Computed values

With DFT (PBEsol), we obtain for theta-Ga2Cu ((001) biaxial strain, ε_∥ = +4.5%, ε_⊥ = 0) a density of states within about 0.2 eV of the Fermi level of 0.310 states/eV per atom, a mean Fermi velocity of 10.33 10⁵ m/s and a mean in-plane stress, positive in tension of 6.923 GPa.